First-principles data

Ta2PdS6 (space group C2/m), isolated sheet, 2 layers by PBE+D3(BJ) => mean distance to the closest neighbouring atom 2.402 Å, thickness between the outermost atoms 9.389 Å, average interlayer distance d 5.741 Å
BaSrTi2O6 (space group R3m), neutral O vacancy (5-fold site), 40-atom cell by DFT-r2SCAN (remark: doubtful: the moment doesn't fit the electron count, so bands are partly filled on this k-mesh) => M_tot per cell 1.266 μ_B, max. atomic spin moment m_s 0.151 μ_B
ordered InP0.2As0.8(11-20) slab (space group R3m), 6.4 Å film by DFT-r2SCAN => IP 5.2 eV
CdI2-type magnesium dibromide, isolated sheet, 1 layer by HSE06@PBE => theoretical minimum direct band gap 6.029 eV [observed: bulk MgBr2 (P-3m1): band gap = 8.2 eV]